Simulation summary

With r²SCAN, we obtain for As-site Ge at the 30° Ga-core Shockley partial in GaAs (gallium monoarsenide) (space group F-43m) (Burgers vector 1/6⟨112⟩, line along ⟨110⟩, glide plane (111), core structure: glide set, with its core atoms paired along the line, one defect per 16.0 Å of line) a nearest-neighbor distance of Ge in bulk, q = -1 of 2.40 Å and a net charge on the germanium atom from Löwdin population analysis, for the bulk defect with total charge -1 of -0.16 e.